BaTl$_2$Te$_2$ [R$\bar{3}$m, no. 166]; r2SCAN+rVV10; D$_{calc}$: 6.97 g/cm^3; signed distance to the hull of all other phases (positive above): 19 meV atom⁻¹; cohesive energy E$_c$: 3.42 eV per atom
half-Heusler RuNbSb; HSE06; computed bandgap energy: 1.02 eV